Calculated properties

BeGa2P4Si [I-42m] was studied in r²SCAN+rVV10, where its net magnetic moment equals 0.00 μB/atom.
HgNTi3 [Pm-3m] was studied in DFT (r2SCAN) (remark: the magnetic order is undecided), where its largest atomic moment equals 0.32 μB, its magnetisation equals 0.23 T, its size of the spin polarisation at Fermi level equals 17 % and its lead of parallel spins over the best other order equals 2.5 meV per magnetic atom.